SiGe (P63/mmc); MS2 (remark: doubtful: it includes the strain energy of another functional's geometry); energy difference ΔE with respect to the Imm2 phase: 431.8 meV atom⁻¹